DFT results

crystal, space group, system, method, remark, result
Ni4AgPdSn8, C2/m, -1% biaxial strain in the (001) plane, HSE06, -, electronic DOS in a window of about ±0.4 eV centered on the Fermi energy 0.270 states/eV per atom; energy relative to the unstrained structure 2.203 meV atom⁻¹; direction-averaged in-plane stress σip (positive for tension) -1.830 GPa
TiGeO4, "I-4, tetragonal", -, BEEF-vdW, -, effective mass of electrons 2.47 m_0
Sc-Hf-Bi compound ScHfBi, "I4/mmm, tetragonal", -, PET-OMAD-S (machine-learned potential), -, formation energy -0.47 eV atom⁻¹
Si7Ge2Sn5, "R3m, rhombohedral", -, MS1, doubtful: the gap is so narrow that the bands may be inverted, directional harmonic mean hole mass ⟨1/mh*⟩⁻¹ 0.128 m_0
zirconium tantalum vanadium sulfide ZrTa2VS8, "P2/m, monoclinic", -, rVV10, -, magnetic moment 0.15 μB/atom
Cd2GeSe4, "Aem2, orthorhombic", -, HSE06, -, calculated VBM–CBM gap 0.55 eV
HfSn2SSe5, "P3m1, trigonal", -, rev-vdW-DF2, -, effective mass of electrons 0.39 m_0
scandium palladium antimonide ScPd6Sb, "P4/mmm, tetragonal", -, PBEsol, -, mean atomic volume 15.6 Å3/atom